otherwise H-terminated Si(001)-2×1, band of the antisymmetric Ge-H stretch of GeH3 bonded to Ge (mixed with the antisymmetric Ge-H stretch of GeH3 bonded to Si; 2 modes per cell) at the reacting site after the step Ge2H6(g) → GeH3* + GeH3* (at neighbouring atoms of two dimers in one row (bare Si and bare Ge)), in-plane cell area of 2.4 nm² by r2SCAN+rVV10 (remark: the product may have lower forms) → average length of the bonds undergoing the stretching vibration 1.529 Å, longitudinal interatomic force constant (Cartesian IFC) of the bond 15.8 eV/Å², contrib. of named motion to band 71 %
the gas-phase reaction Ni(CO)3(SMe2) → Ni(CO)3 + Me2S by a collision-limit estimate on r2SCAN-D4//PBE0-D3(BJ) (remark: not checked against measurements) → upper bound on log10(k∞/s⁻¹) at 200 °C 7.1, upper bound on log10(k∞/s⁻¹) at 300 °C 9.0, upper bound on log10(k∞/s⁻¹) at 400 °C 10.4
rutile tin dioxide [P42/mnm], chromium atom occupying a tin lattice site (CrSn) by DD-RSH-CAM (remark: this charge state isn't settled) → Cr–O nearest-neighbour bond length for charge +2 1.88 Å, off-centre displacement of the Cr atom at charge +2 0.16 Å, Cr–O nearest-neighbour bond length for charge +1 1.88 Å, off-centre displacement of the Cr atom at charge +1 0.10 Å, Cr–O nearest-neighbour bond length for charge 0 1.94 Å, off-centre displacement of the Cr atom at charge 0 0.00 Å
SiCl2I(ads) on Mo5Si3(110) with Si termination by rev-vdW-DF2 (remark: this method missed its lab check) → formation energy ΔEf with respect to gaseous HCl, SiH4, HI and H2 -3.59 eV
bare TiN(100), reaction [C6H6N]* + WCl5 → Cl* + [C6H6N]WCl4 at a full inhibitor layer of aniline (bound by aniline → C6H6N* + ½ H2; 4.5 per nm²), 1.78 nm² cell, gas at 10 Pa by transition-state theory on r2SCAN+rVV10 (remark: not checked against measurements; an inhibitor lifts off the surface, over an unknown barrier; from a constrained structure, not a true saddle; in the adsorbed product the ligand only bridges to the surface; its electronic state is in doubt; the adsorbed precursor is ionized, so this holds only at about one per cell; the separated products may be too high; with estimated vibrations) → base-10 logarithm of the per-site net rate in s⁻¹ at 250 °C, assuming no competing reactions 4.1, base-10 logarithm of the per-site net rate in s⁻¹ at 400 °C, assuming no competing reactions 4.0, base-10 logarithm of the per-site net rate in s⁻¹ at 550 °C, assuming no competing reactions 4.0
dissociative electron capture by gaseous TaO(OH)3 to give Ta(OH)3 + O⁻ by r2SCAN-D4//ωB97X-D3(BJ) (remark: not checked against measurements) → reaction threshold energy from thermochemistry at 0 K 6.88 eV
clean W(110), inhibitor layer of 2,2,6,6-tetramethyl-3,5-heptanedione (enol) (bound by Hthd → C11H19O2* + ½ H2), 0.7 molecules per nm² in a 1.48 nm² surface cell by r2SCAN+rVV10 (remark: this form may be reached only by further steps) → ⟨d(C–W)⟩ for bonds to the surface 2.31 Å, ⟨d(O–W)⟩ for bonds to the surface 2.13 Å, mean fragment charge (Bader) for the largest adsorbed piece of a molecule -1.97 e, difference in cell dipole moment, inhibited minus uninhibited surface (positive if its positive end points outward) 0.82 e Å
CH3Cl adsorbed on Ni-terminated δ-Ni2Si(100) (axes b < a < c) by detailed balance with unit sticking on rev-vdW-DF2 (remark: this method missed its lab check on binding energies) → common logarithm of the desorption rate coefficient k_des in s⁻¹ at 200 °C 7.5, common logarithm of the desorption rate coefficient k_des in s⁻¹ at 300 °C 8.7, common logarithm of the desorption rate coefficient k_des in s⁻¹ at 400 °C 9.6
fourth transition state in the aqueous cleavage of the Ge-Sn bond of GeF3-SnH3 (a cluster model of GeSn) by HF, 3 further explicit waters, etchant at 1 mol/L, associative path; at this point: H transfer by B3LYP-D4/C-PCM → Ge–Sn(leaving group) distance 4.339 Å, magnitude of the imaginary wavenumber 461 cm^-1
cluster of 6 Pt atoms on Ag(111), most stable configuration found, no reaction with the surface by DFT-PBEsol (remark: the same calculation in r2SCAN+rVV10 missed its lab check; the program warned about an electronic state) → average energy per atom needed to remove all atoms of the cluster from the surface to vacuum as free atoms 5.28 eV
gas-phase oxidative addition Ir(EtCp) + HI → IrH(EtCp)I by PW6B95-D3(BJ)//ωB97X-D3(BJ) (remark: the same calculation in ωB97M-V missed its lab check on transition metals' reaction enthalpies; strong spin-orbit coupling is left out) → enthalpy change from reactants to products at 298 K -383.7 kJ/mol
transfer of the cyclo-C(CHCH3)CHCHCHCH ligand from the Rh adatom of Rh(cyclo-C(CHCH3)CHCHCHCH)* to the Rh(111) surface by harmonic transition-state theory on optB88-vdW//rev-vdW-DF2 (remark: the same calculation in rev-vdW-DF2 missed its lab check on barriers) → log10(kf/s⁻¹) at 200 °C 9.7, log10(kf/s⁻¹) at 300 °C 10.2, log10(kf/s⁻¹) at 400 °C 10.6, log10 of the reverse rate constant in s⁻¹ at 300 °C, per site at unit coverages 9.6
a-In–Ga–Zn–O with cation ratio In:Ga:Zn = 5:1:6, O atom (bonded to 2 In and 2 Zn; 3.10 Å from the defect) at an O vacancy holding one H (charge +1; as H on metal; the missing O was bonded to 3 In; nearest metals In at 2.1 Å, In at 2.3 Å, In at 2.6 Å, In at 2.9 Å and In at 3.3 Å) by HSE06 on r2SCAN geometries (remark: such values missed their lab check; a learned potential made the glass) → ¹⁷O quadrupolar coupling constant C_Q -1.35 MHz
vanadium [Im-3m], slip by 1/2[1-11] on the (110) plane, 2% in-plane biaxial compression by RPBE on r2SCAN geometries (remark: not checked against measurements) → unstable stacking energy, atoms relaxed only perpendicular to the fault plane 651 mJ/m²
polar orthorhombic (Pca21) HfO2 with Gd on 6.25% of the cation sites, Si on 3.12% of the cation sites and compensating vacancies on 1.56% of the O sites, stress-free, one quasi-random Hf29Gd2SiO63 cell, uniform polarization reversal through the tetragonal structure by r2SCAN+rVV10 (remark: 4f levels left out) → volume per cation at the transition state 33.58 Å³, calculated energy gap (at the transition state) 4.3 eV
wurtzite GaN with 41.7% Y on the cation sublattice, zero external stress, single Ga28Y20N48 SQS cell, lowest-lying free (unconstrained) switching path found, 48-f.u. cell by HSE06 on r2SCAN+rVV10 geometries (remark: not checked against measurements) → activation barrier for ferroelectric switching 41.9 meV per formula unit
Si32P4O74 model of phosphosilicate glass with one phosphorus atom per eight silicon atoms, one Ar atom by r2SCAN on r2SCAN+rVV10 geometries (remark: not checked against measurements; the glass is a bond-switching model) → median over 5 cells of the minimum solution energy (relative to the free gas, negative if bound) -0.04 eV
cubic indium arsenide [F-43m], phosphorus at an interstitial site (P_i) by r2SCAN+rVV10 with HSE06 band edges + a hydrogenic model with r2SCAN's band mass (remark: a lower state may be missing; spin-orbit coupling matters here, and is left out; this method missed its lab check) → (+/0) level relative to the valence band maximum 0.42 eV, (+/0) level's depth below the conduction band minimum 0.00 eV
α-gallium nitride, Mg_i diffusion, path: the lowest for long-range travel, charge +2 by DFT-PBEsol (remark: not checked against measurements) → diffusion barrier 1.95 eV
amorphous In-Ga-Zn oxide (In:Ga:Zn = 10:1:1), In atom (bonded to 5 O at 2.02 to 2.23 Å), defect-free, quenched sample 1 by DFT-r2SCAN (remark: such values missed their lab check, which had only other elements; a learned potential made the glass) → indium-115 quadrupolar coupling C_Q 190 MHz, electric field gradient asymmetry parameter 0.80
unsupported 5-cation-layer Hf0.5Zr0.5O2 (001) slab cleaved from the monoclinic P21/c phase, clean surfaces, Hf and Zr occupying alternate lattice planes by HSE06 on r2SCAN+rVV10 geometries (remark: this method missed its lab check; the k-mesh can miss a band edge) → bulk-referenced IP of the surface with the higher vacuum energy 8.43 eV, bulk-based ionization potential (IP) of the surface with lower E_vac 8.38 eV
IrAl [Pm-3m], phosphorus at an interstitial site (P_i), P2 partial pressure of 1 bar, provided no compound precipitates by PBEsol on rescaled r2SCAN geometries (remark: not checked against measurements; the real crystal is probably full of vacancies, unlike this ideal one; the small cell strains the interstitial, raising its energy) → log10 of the phosphorus solubility (atoms per host atom) at 100 °C -75.9, log10 of the phosphorus solubility (atoms per host atom) at 400 °C -44.0, log10 of the phosphorus solubility (atoms per host atom) at 800 °C -29.1
a free-standing (101) film of 4 cation layers cut from anatase (I41/amd) TiO2, in-plane lattice relaxed, with areas as cut, bare by LDA on r2SCAN+rVV10 geometries (remark: not checked against measurements) → surface energy (mean of both faces) 0.7 J/m^2, absolute difference in E_vac between the top and bottom surfaces 0.00 eV
Ba-substituted perovskite SrTiO3 (3 Ba on Sr sites per 4 formula units), lowest arrangement found, (001) film at -2% biaxial strain, space group P4mm, pseudocubic axes a ≤ b by PBEsol on r2SCAN+rVV10 geometries (remark: not checked against measurements; for one orientation of the dopants) → a-axis Born effective charge averaged over the Ba atoms 2.76 e, mean Born charge of barium in the b direction 2.76 e, mean Z*cc(Ba) 2.86 e, a-axis Born effective charge averaged over the Sr atoms 2.57 e, mean Born charge of strontium in the b direction 2.57 e, mean Z*cc(Sr) 2.68 e
tantalum disilicide [P6222], cobalt atom occupying a silicon lattice site (CoSi) by RPBE on r2SCAN geometries → local magnetic moment on Co 0.7 μ_B
Pd/Si-terminated Fe2P-type Pd2Si(0001) with one adsorbed Cl atom per cell, cut with its top layer 1.75 Å above the next (Pd/Si) layer, termination variant 1, 145 Å² surface cell by r2SCAN + Boltzmann transport (remark: this method missed its lab check on pure metals) → surface diffuseness 1 − p (0 = fully specular) 0.303, resistivity size-effect coefficient per surface, Δρ × t, thick-film limit 15.13 μΩ cm nm, per-defect diffuse scattering cross section 35.2 Å², surface-defect resistivity increase times thickness, referred to the clean surface, per 1 nm⁻² of defects 17.53 μΩ cm nm
a-In–Ga–Zn–O with cation ratio In:Ga:Zn = 4:1:1, In atom (bonded to 6 O; 3.75 Å from the defect) at an O vacancy (charge +2; the missing O was bonded to 3 In and 1 Ga; nearest metals In at 2.2 Å, In at 2.4 Å, Ga at 2.6 Å, In at 2.8 Å and In at 3.8 Å) by LAK on r2SCAN geometries (remark: such values missed their lab check, which had only other elements; a learned potential made the glass) → indium-115 quadrupolar coupling C_Q 264 MHz
gas-phase dissociation BH2Et → BH2 + C2H5 by B2GP-PLYP-D3(BJ)//ωB97X-D3(BJ) (remark: not checked against measurements) → 0 K bond dissociation energy 4.24 eV
native cobalt oxide, modelled as wurtzite CoO(0001) with 5.7 bridging OH/nm², HfCl4 adsorbed on a full inhibitor layer of acetic acid (bound by AcOH + OH* → C2H3O2* + H2O; 5.7 per nm²), A = 1.40 nm² per cell by r2SCAN+rVV10 → smallest separation between an Hf atom of the molecule and an O atom of an inhibitor 2.17 Å, height of the precursor Hf atom above the topmost heavy atom of the undisturbed layer 1.2 Å, sum of the Bader net atomic charges over the adsorbed molecule -0.07 e
gas-phase reaction Ga(NMe2) → Ga + NMe2 by a collision-limit estimate on ωB97M-V//PBE0-D3(BJ) (remark: not checked against measurements) → upper bound on log10(k∞/s⁻¹) at 200 °C -16.3, upper bound on log10(k∞/s⁻¹) at 300 °C -10.5, upper bound on log10(k∞/s⁻¹) at 400 °C -6.5
wurtzite Al0.67Sc0.33N with 8.33% B on the cation sublattice, (0001) film, -2% biaxial strain, one Al28Sc16B4N48 SQS, single-domain by DFT-r2SCAN (remark: the same calculation in r2SCAN+rVV10 missed its lab check) → clamped-film piezoelectric coefficient d33,f along the film normal 6.88 pm/V
cobalt monosilicide [P213], free-standing wire, 0.78 nm across and running along [100],, Co10Si10 per period, 20 atoms in total by RPBE on rescaled r2SCAN geometries (remark: functionals differ widely on its moments; another spin state competes) → largest local magnetic moment on any atom 0.77 μ_B, lowest site magnetic moment (largest moment taken as positive) -0.26 μ_B, summed site magnetic moments Σm_i per 20-atom cell 1.59 μ_B